formula, system, functional, remark, result
hydroxylated hexagonal La2O3(0001) with a surface OH concentration of 10.0 × 10¹⁴ cm⁻², "O atom (in CHO2; bonded to C; accepting an H bond from O) of reacted HCOOH (split into CHO2 (on La) and H (on O)), θ = 0.83 nm⁻²", PBEsol ΔSCF on r2SCAN+rVV10 geometries, "its lab check passed, but had no case like this; one of several forms of this termination; the surface is metastable, as it has a lower form; the substrate's O line converged slowly; other products may be lower; a little less sure, as it converged slowly", O 1s BE shift from the substrate signal 2.92 eV
amorphous indium gallium zinc oxide with an atomic ratio of In:Ga:Zn = 5:1:3, "O atom (neighbours In at 2.06 Å (which has 4 O), In at 2.21 Å (6 O), In at 2.24 Å (5 O), In at 2.25 Å (6 O); 2.52 Å from the defect) at an O vacancy (charge +2; the missing O was bonded to 3 In and 1 Zn; nearest metals Zn at 2.2 Å, In at 2.4 Å, In at 2.5 Å, In at 2.6 Å and In at 3.0 Å)", HSE06 ΔSCF on r2SCAN geometries, "not checked against measurements; a learned potential made the glass; without the cell's charged background, about 0.2 eV higher per unit of positive charge", O 1s binding energy relative to the average for oxygen in the defect-free film 0.30 eV
"hydroxylated rutile SnO2(110), with 4.7 terminal OH and 4.7 bridging OH per nm²", "O atom (in CH3O3S; bonded to S, and to Sn of the surface) of the adsorbed product of the step OH* + MeSO3H → O3SMe* + H2O, coverage 0.78 per nm²", PBEsol ΔSCF on r2SCAN+rVV10 geometries, not checked against measurements; the product may have lower forms, O 1s XPS chemical shift from O bound to S in gas-phase methanesulfonic acid (MSA) -1.26 eV
HfO2 on Si(001), "O atom (bonded to 1 H at 0.97 Å, 1 Si at 1.76 Å and 1 Hf at 2.22 Å; bonded to the added H; 0.8 Å into the amorphous HfO2 from the interface) at an O vacancy with added H (charge +3; 0.5 Å into the amorphous HfO2 from the interface) in a stack", PBEsol ΔSCF on HSE06 geometries, atoms' shifts narrowly missed their lab check; one small model of the interface; includes a wider rearrangement of the stack; atoms move off their sites; the passivant doesn't stay bonded at the defect, "O 1s core-level shift with respect to the mean binding energy in the interior of a-HfO2 without the defect 2.84 eV; O 1s binding energy shift due to initial-state effects, relative to the line averaged over the interior of the amorphous HfO2 before the defect is introduced 2.36 eV; O 1s final-state shift, referenced to the mean peak position in the interior of the pristine amorphous HfO2 0.48 eV"
amorphous In-Ga oxide (In:Ga = 1:5), "O atom (neighbours Ga at 1.88 Å (which has 4 O), Ga at 1.91 Å (5 O), Ga at 2.07 Å (5 O)), defect-free, quenched sample 3", HSE06 ΔSCF on r2SCAN geometries, not checked against measurements; a learned potential made the glass, O 1s binding energy relative to the average for oxygen in the defect-free film -0.10 eV
a-Al2O3-coated a-InGaZn4O7, O atom (bonded to 2 Al at 1.73 Å and 1 Zn at 1.94 Å; bonded to the added Zn; 3.7 Å into the amorphous Al2O3 from the interface) at Zn on Al's site (charge -1; 5.2 Å into the amorphous Al2O3 from the interface) in a stack, r2SCAN ΔSCF on HSE06 geometries, atoms' shifts narrowly missed their lab check; one small model of the interface, change in the same atom's O 1s binding energy on introducing the defect -1.28 eV
monoclinic-phase (001) HfO2 on top of a-SiO2, O atom (bonded to 2 Si at 1.61 to 1.67 Å with an angle of 131°; 3.4 Å from the defect's centre; 2.7 Å into the amorphous SiO2 from the interface) at an O vacancy with added 2 F (charge 0; 0.1 Å into the amorphous SiO2 from the interface) in a stack, r2SCAN ΔSCF on HSE06 geometries, atoms' shifts narrowly missed their lab check; one small model of the interface; atoms move off their sites; includes this model's interface dipole, "E_B(O 1s) − mean E_B(O 1s, interior of defect-free monoclinic HfO2) 2.08 eV"
a-Ga-Zn-O (cation ratio Ga:Zn = 1:1), "O atom (neighbours Ga at 1.84 Å (which has 4 O), Zn at 1.93 Å (4 O), Zn at 2.12 Å (4 O), Zn at 2.20 Å (4 O)), pristine, quenched model 8", r2SCAN ΔSCF, not checked against measurements; a learned potential made the glass, O 1s binding energy relative to the average for oxygen in the defect-free film 0.30 eV